| compound | symmetry | system | functional | remark | result |
|---|---|---|---|---|---|
| nickel (Ni) | Fm-3m, #225 | (111) face | r2SCAN | on (111) | energy barrier for dissociating gaseous H₂ on the surface (r²SCAN) 0.029 eV; r2SCAN activation energy for dissociation of adsorbed H₂ 0.04 eV; ETS(H₂ dissociation, r²SCAN) -0.19 eV; r²SCAN co-adsorption energy of adjacent H₂ fragments -1.21 eV |
| LaNiSn₂ | Cmcm, #63 | (131) face | r2SCAN | on (131), with the saddle 0.14 eV below the gas | energy barrier for dissociating gaseous H₂ on the surface (r²SCAN) 0 eV |
| Zr₂AlGe | P2₁/m, #11 | (10-1) face | r2SCAN | on (10−1), with the saddle 0.12 eV below the gas | energy barrier for dissociating gaseous H₂ on the surface (r²SCAN) 0 eV |
| Sc2Zr | C2/m | (100) surface | the study of a molecule's splitting in DFT (r2SCAN, on a path from the gas that only a learned potential relaxed) | on (100) | energy barrier for dissociating gaseous H₂ on the surface (r²SCAN) 0 eV |
| Ga₂GeTe | I-42d, #122 | (110) face | r2SCAN | on (110), nearest to Ga and Ge | energy barrier for dissociating gaseous H₂ on the surface (r²SCAN) 0.808 eV; ETS(H₂ dissociation, r²SCAN) 0.81 eV |
| AgSbTe | C2/m, #12 | (100) face | r2SCAN | on (100), next to Sb and Te | energy barrier for dissociating gaseous H₂ on the surface (r²SCAN) 1.263 eV; r²SCAN co-adsorption energy of adjacent H₂ fragments 1.11 eV; ETS(H₂ dissociation, r²SCAN) 1.26 eV |
| Sc5GeTe4 | I4/m | (001) surface | r2SCAN | on (001), next to Ge and Sc | energy barrier for dissociating gaseous H₂ on the surface (r²SCAN) 0.573 eV; r2SCAN activation energy for dissociation of adsorbed H₂ 0.79 eV; ETS(H₂ dissociation, r²SCAN) 0.57 eV; r²SCAN co-adsorption energy of adjacent H₂ fragments 0.32 eV |
| rock-salt TiN | Fm-3m | (100) surface | r2SCAN | on (100), next to N and Ti | energy barrier for dissociating gaseous H₂ on the surface (r²SCAN) 0.815 eV; r2SCAN activation energy for dissociation of adsorbed H₂ 0.90 eV; ETS(H₂ dissociation, r²SCAN) 0.81 eV; r²SCAN co-adsorption energy of adjacent H₂ fragments 0.74 eV |
| Sr₃Mg₁₆ | P6₃/mmc, #194 | (0001) face | the study of a molecule's splitting in DFT (r2SCAN, on a path from the gas that only a learned potential relaxed) | on the Sr3Mg4 side of (0001) | energy barrier for dissociating gaseous H₂ on the surface (r²SCAN) 0 eV |
| Cu₂InSe₃ | Cc, #9 | (110) face | r2SCAN | on the Se side of (110), nearest to Se | energy barrier for dissociating gaseous H₂ on the surface (r²SCAN) 0.626 eV; ETS(H₂ dissociation, r²SCAN) 0.63 eV |
| CaIn5O8 | P4332 | (100) surface | r2SCAN | on (100), next to In and O | energy barrier for dissociating gaseous H₂ on the surface (r²SCAN) 0.548 eV; r2SCAN activation energy for dissociation of adsorbed H₂ 0.64 eV; ETS(H₂ dissociation, r²SCAN) 0.55 eV |
| Fe4Co | I4/mmm | (110) surface | r2SCAN | on (110), with the saddle 0.35 eV below the gas | energy barrier for dissociating gaseous H₂ on the surface (r²SCAN) 0 eV |
| ErCoGe₂ | Cmcm, #63 | (010) face | r2SCAN | on (010), next to Er and Ge | energy barrier for dissociating gaseous H₂ on the surface (r²SCAN) 0.25 eV; r2SCAN activation energy for dissociation of adsorbed H₂ 0.41 eV; ETS(H₂ dissociation, r²SCAN) 0.25 eV; r²SCAN co-adsorption energy of adjacent H₂ fragments -0.28 eV |
| Co₂MnAl | Fm-3m, #225 | (110) face | the study of a molecule's splitting in DFT (r2SCAN, on a path from the gas that only a learned potential relaxed) | on (110) | energy barrier for dissociating gaseous H₂ on the surface (r²SCAN) 0 eV |
| Cu₆Au | R-3m, #166 | (10-17) face | r2SCAN | on (10−17), next to Cu | energy barrier for dissociating gaseous H₂ on the surface (r²SCAN) 0.302 eV; ETS(H₂ dissociation, r²SCAN) 0.30 eV |
| Mn3CrS6 | R-3 | (0001) surface | r2SCAN | on (0001), next to S | energy barrier for dissociating gaseous H₂ on the surface (r²SCAN) 0.656 eV; ETS(H₂ dissociation, r²SCAN) 0.66 eV; r²SCAN co-adsorption energy of adjacent H₂ fragments -1.41 eV |
| MgHg3S4 | I-42m | (102) surface | r2SCAN | on (102), next to Hg and S | energy barrier for dissociating gaseous H₂ on the surface (r²SCAN) 1.025 eV; r2SCAN activation energy for dissociation of adsorbed H₂ 1.16 eV; ETS(H₂ dissociation, r²SCAN) 1.03 eV; r²SCAN co-adsorption energy of adjacent H₂ fragments 0.40 eV |
| In₃AlP₄ | P-43m, #215 | (100) face | r2SCAN | on (100), next to In and P | energy barrier for dissociating gaseous H₂ on the surface (r²SCAN) 0.601 eV; r²SCAN co-adsorption energy of adjacent H₂ fragments -0.43 eV; ETS(H₂ dissociation, r²SCAN) 0.60 eV |
| Zr6AlO | R-3 | (3-2-12) surface | r2SCAN | on (3−2−12), with the saddle 0.36 eV below the gas | energy barrier for dissociating gaseous H₂ on the surface (r²SCAN) 0 eV |
| BaCu₉Sn₄ | I4/mcm, #140 | (001) face | r2SCAN | on (001), next to Cu | energy barrier for dissociating gaseous H₂ on the surface (r²SCAN) 0.69 eV; r2SCAN activation energy for dissociation of adsorbed H₂ 0.75 eV; ETS(H₂ dissociation, r²SCAN) 0.69 eV |
| GdNiC₂ | Amm2, #38 | (111) face | r2SCAN | on the GdNi side of (111), with the saddle 0.10 eV below the gas | energy barrier for dissociating gaseous H₂ on the surface (r²SCAN) 0 eV |
| Zr₂SiAs₃ | P-4m2, #115 | (001) face | r2SCAN | on (001), next to As | energy barrier for dissociating gaseous H₂ on the surface (r²SCAN) 1.027 eV; r²SCAN co-adsorption energy of adjacent H₂ fragments -0.43 eV; ETS(H₂ dissociation, r²SCAN) 1.03 eV |
| LaSnBi | Cmcm, #63 | (021) face | r2SCAN | on (021), next to La and Sn | energy barrier for dissociating gaseous H₂ on the surface (r²SCAN) 0.304 eV; r2SCAN activation energy for dissociation of adsorbed H₂ 0.46 eV; ETS(H₂ dissociation, r²SCAN) 0.30 eV; r²SCAN co-adsorption energy of adjacent H₂ fragments -0.19 eV |
| ferroelectric LN | - | (11-20) face | r2SCAN | on (11−20), next to Nb and O | energy barrier for dissociating gaseous H₂ on the surface (r²SCAN) 0.265 eV; r2SCAN activation energy for dissociation of adsorbed H₂ 0.40 eV; ETS(H₂ dissociation, r²SCAN) 0.26 eV; r²SCAN co-adsorption energy of adjacent H₂ fragments -0.12 eV |